| Formula | Space group | System | Theory | Remark | net spin magnetisation per cell [Bohr magnetons] | Highest spin moment of any atom [Bohr magnetons] |
|---|---|---|---|---|---|---|
| BeLa3CrS7 | P63, No. 173 | V(S)^{0} (site 1 of 3), simulation box of 24 atoms | PBEsol | not the ground state; doubtful: the moment doesn't fit the electron count, so bands are partly filled on this k-mesh | 7.5 | 3.112 |